compound & space group & case & theory & remark & ΔE relative to the ferromagnetic (FM) start [meV per Ni atom] \\
\hline
CsRbCdNiF₆ & F4̄3m & opposite spins on successive (001) layers & AM05 & doubtful: it includes the strain energy of another functional's geometry & -18.19 \\